[r²SCAN] sapphire (alumina), complex formed by a C substitutional on Al and a Ga substitutional on Al, ground-state structure at each charge state q (remark: not checked against measurements): minimum principal component of the elastic dipole tensor, charge state +1, Fermi level at the valence band maximum (positive for expansion) = 1.2 eV, elastic dipole P_mid (intermediate eigenvalue, positive for outward expansion of the crystal), charge +1, E_F = VBM = 2.0 eV, largest principal elastic dipole component, q = +1, Fermi level referenced to and set at the VBM (positive sign for lattice dilation) = 19.5 eV